r²SCAN predicts that monoclinic Si₆TaTiW (space group P2, No. 3) (+1.5% strain applied along the [001] axis) has a volume per atom of 14 Å3/atom.
r²SCAN predicts that hexagonal InNi₂ (pressure: 2 GPa) has a unit cell dimension a of 4.252 angstrom, a unit-cell parameter c of 5.165 angstrom, a ρ_calc of 9.536 g/cm3, an average nearest-neighbour interatomic distance of 2.497 angstrom, a shortest Ni–X distance (X in the first shell) of 2.455 angstrom and a distance from Ni to its farthest first-shell neighbor of 2.774 angstrom. In experiments on InNi2 (InNi2 type, P63/mmc) at ambient pressure, a = 4.179, c = 5.131 Å (β form).
AM05 gives tetragonal Mg₂Mn₂N (space group P4/mmm, No. 123) a magnetic moment of 0.0 μB/atom.
GGA-PBEsol predicts that monoclinic Nb₂O₁₀TaV (space group Pm, No. 6) ((001) biaxial strain, ε = -1.5%) has a distance from V to its farthest first-shell neighbor of 2.054 angstrom and a lattice strain Δd/d_0 of the (001) planes of 1.296 %.